## orthorhombic Sr4IrZn3 in Pmm2, no. 25
r²SCAN results
real part of the dielectric function at 633 nm: -4.2
imaginary part of the dielectric constant at a wavelength of 633 nm: 11

## Zr3RhAu2Zn3 in P-62m
r²SCAN results
real part of the dielectric function at 633 nm: 8.5
imaginary part of the dielectric constant at a wavelength of 633 nm: 22

## monoclinic Y6P2NS3 in C2/m, no. 12
r²SCAN results
real part of the dielectric function at 633 nm: 0.11
imaginary part of the dielectric constant at a wavelength of 633 nm: 1.8

## monoclinic TaPt2Cu2 in C2/m, no. 12
r²SCAN results
real part of the dielectric function at 633 nm: 8.1
imaginary part of the dielectric constant at a wavelength of 633 nm: 27

## tetragonal Zr12In3Ga in P4/mmm, no. 123
r²SCAN results
real part of the dielectric function at 633 nm: -1.6
imaginary part of the dielectric constant at a wavelength of 633 nm: 21

## Y2SbTe in R3m
r2SCAN+rVV10 results
real part of the dielectric function at 633 nm: 6.3
imaginary part of the dielectric constant at a wavelength of 633 nm: 5.9

## hexagonal SrCu2In3 in P6/mmm, no. 191
r²SCAN results
real part of the dielectric function at 633 nm: -10
imaginary part of the dielectric constant at a wavelength of 633 nm: 17

## cubic Y4Sb3Te in Pm-3m, no. 221
r2SCAN+rVV10 results
real part of the dielectric function at 633 nm: 8.6
imaginary part of the dielectric constant at a wavelength of 633 nm: 7.7

## hexagonal Ta4GeC2N in P-6m2, no. 187
r²SCAN results
real part of the dielectric function at 633 nm: 1.6
imaginary part of the dielectric constant at a wavelength of 633 nm: 21

## LaPdAgSn2 in P4/nmm
r²SCAN results
real part of the dielectric function at 633 nm: -1.4
imaginary part of the dielectric constant at a wavelength of 633 nm: 16

## LaYIn in P63/mmc
r²SCAN results
real part of the dielectric function at 633 nm: -0.19
imaginary part of the dielectric constant at a wavelength of 633 nm: 19

## hexagonal YRh4Ga6 in P-6m2, no. 187
r²SCAN results
real part of the dielectric function at 633 nm: -5.4
imaginary part of the dielectric constant at a wavelength of 633 nm: 18

## tetragonal Hf2TiPd2Al5 in P4/mbm, no. 127
r²SCAN results
real part of the dielectric function at 633 nm: -1.1
imaginary part of the dielectric constant at a wavelength of 633 nm: 22

## monoclinic Nd2Ni5B4 in C2/m, no. 12
r²SCAN results
real part of the dielectric function at 633 nm: -1.7
imaginary part of the dielectric constant at a wavelength of 633 nm: 17

## orthorhombic TiTaMn in Imma, no. 74
r²SCAN results
real part of the dielectric function at 633 nm: -0.25
imaginary part of the dielectric constant at a wavelength of 633 nm: 30

## tetragonal BaPd4Ag8 in I4/mmm, no. 139
r²SCAN results
real part of the dielectric function at 633 nm: -5.5
imaginary part of the dielectric constant at a wavelength of 633 nm: 11